DFT results

According to r2SCAN, trigonal SrIr₂O₆ [No. 162] (remark: doubtful) has a mean distance from Ir to its 6 nearest neighbours of 1.967 Å.
According to r²SCAN+SOC, the neutral V_{Pt} defect in monoclinic Ca₂PtGe₂ [No. 12] (30-atom cell) has a density of states within about 0.4 eV of the Fermi level of 0.398 states/eV per atom.